PtTe$_{5}$ (space group C2/m); r²SCAN+rVV10; ε$_{2}$ at 3 eV excluding the intraband (Drude) term: 7.2; ε$_{2}$ at 5 eV excluding the intraband (Drude) term: 4.4
SrAgGe (space group P$\bar{6}$m2); r2SCAN; ε$_{2}$ at 0.5 eV excluding the intraband (Drude) term: 13; ε$_{2}$ at 0.75 eV excluding the intraband (Drude) term: 18; ε$_{2}$ at 1 eV excluding the intraband (Drude) term: 11; ε$_{2}$ at 1.25 eV excluding the intraband (Drude) term: 2.9; ε$_{2}$ at 1.5 eV excluding the intraband (Drude) term: 1.8; ε$_{2}$ at 2 eV excluding the intraband (Drude) term: 18